Compound	System	Functional	Remark	Peak energy of the O K-edge absorption (5th of 6 peaks) [eV]	Peak energy of the O K-edge absorption (6th of 6 peaks) [eV]
amorphous InGaZnO4 of low density (5.53 g/cm³)	O atom (neighbours Ga at 1.84 Å (which has 5 O), In at 2.10 Å (5 O), In at 2.15 Å (6 O)), defect-free, quenched sample 2, 1 eV broadening, energy scale calibrated to ZnO's measured peak	r2SCAN with half a core hole	such values missed their lab check; a learned potential made the glass	542.9	547.0